Simulation summary

compound & case & functional & remark & core-level O 1s binding-energy shift (relative to its element's mean in the defect-free film) [eV] \\
\hline
a-InGaZnO4 (cooling rate 270 K/ps) & O atom (neighbours Ga at 1.86 Å (which has 4 O), Zn at 1.95 Å (4 O), Zn at 2.06 Å (4 O), Ga at 2.20 Å (4 O); 2.41 Å from the defect) at interstitial H (charge -1; as H on metal; nearest metals Ga at 1.6 Å, Zn at 2.3 Å, Zn at 2.5 Å, In at 3.1 Å and Ga at 3.1 Å) & r2SCAN ΔSCF & not checked against measurements; a learned potential made the glass; usually not the lowest form at this charge; without the cell's charged background, about 0.2 eV higher per unit of positive charge & -0.05 \\